Calculated properties

NbNi3, (001) film, about 14 Å thick / SOGGA / density of states within about 0.2 eV of the Fermi level: 0.663 states/eV per atom
barium copper nitride (Ba₂CuN₂) (I4/mmm, tetragonal) / DFT-HSE06 / density of states within about 0.2 eV of the Fermi level: 0.625 states/eV per atom
Co-Pd compound Co₃Pd (P6₃/mmc, hexagonal), (0001) facet, 8.2 Å thick film / DFT-PBEsol / density of states within about 0.2 eV of the Fermi level: 0.743 states/eV per atom / largest spin moment on one atom: 1.844 μB
TiCoAl2 (R3m), (11-20) surface, 5.7 Å film / DFT-PBEsol / density of states within about 0.2 eV of the Fermi level: 0.957 states/eV per atom
Au-Cu-In compound AuCu₂In₄ (C2/m, monoclinic) / DFT-r2SCAN / density of states within about 0.2 eV of the Fermi level: 0.356 states/eV per atom
Ni₃N (nickel nitride) (P6₃22, hexagonal) / r²SCAN+rVV10 / density of states within about 0.2 eV of the Fermi level: 0.570 states/eV per atom
TaMo5 (P-3m1) / DFT-PBEsol / density of states within about 0.2 eV of the Fermi level: 0.532 states/eV per atom / shear modulus (Hill average): 117.6 GPa / Young's modulus (Hill average): 307.8 GPa / elastic constant C11: 415.6 GPa / elastic constant C12: 186.3 GPa / elastic constant C13: 201.7 GPa
Sr-Mg-Pd-Sn compound SrMgPd₄Sn₂ (R3̄m, rhombohedral), (112̄0) facet, 9.0 Å thick film / HSE12s (remark: doubtful) / density of states within about 0.2 eV of the Fermi level: 0.366 states/eV per atom
zirconium titanium arsenide (ZrTiAs), slab model of the (100) surface, film thickness ~8 Å / DFT-r2SCAN / density of states within about 0.2 eV of the Fermi level: 0.949 states/eV per atom
Fe2PdNi6, (001) film, about 7 Å thick (on the ordered crystal's own axes), with Mn for the outermost Ni / DFT-PBEsol / density of states within about 0.2 eV of the Fermi level: 0.767 states/eV per atom / spin polarisation near the Fermi level: -42.93 % / largest spin moment on one atom: 3.867 μB
Sc-Co compound Sc₅Co (C2/m, monoclinic), (100) facet, 10.1 Å thick film / vdW-DF2 / density of states within about 0.2 eV of the Fermi level: 1.574 states/eV per atom
MgSc2Pd3 (P4/mmm), (110) surface, 9.3 Å film / r²SCAN+rVV10 / density of states within about 0.2 eV of the Fermi level: 0.493 states/eV per atom